First-principles data

crystal & space group & case & theory & d(C–C) at the defect [Å] & total spin magnetic moment [μ_B] \\
\hline
hafnium oxide & Pca2$_{1}$ & pair made of oxygen-site carbon and oxygen-site carbon, q = -2, at one 3-coordinate O site and one 4-coordinate O site, point group C1 & r2SCAN & 1.533 & 0 \\